DFT results

## reaction 3 Rh(Me-amd)(CO)2(g) + 2 Si2H6(g) → Rh3Si4(s) + 3 CH3NCCH2(g) + 3 HCN(g) + 6 CO(g) + 21/2 H2(g), Me-amd: N,N'-dimethylacetamidinate
rev-vdW-DF2 results
remark: this method missed its lab check, putting depositions too far uphill
E_elec(products) − E_elec(reactants): 8.12 eV
free energy of reaction, ΔG_r, at 200 °C and a partial pressure of 1 bar for each gas: -4.71 eV
free energy of reaction, ΔG_r, at 300 °C and a partial pressure of 1 bar for each gas: -6.97 eV
free energy of reaction, ΔG_r, at 400 °C and a partial pressure of 1 bar for each gas: -9.24 eV